Calculated properties

When P on S's site in 2H-MoS2 [P63/mmc] (2H polytype, at the measured lattice, charge -1, atom: Mo with 5 S at 2.39 to 2.41 Å and 1 P at 2.44 Å, 2.4 Å from the defect) is calculated with HSE06 ΔSCF on r2SCAN geometries (remark: such values missed their lab check, which had only other elements), the ΔBE(Mo 3d) vs. defect-free bulk is -0.74 eV.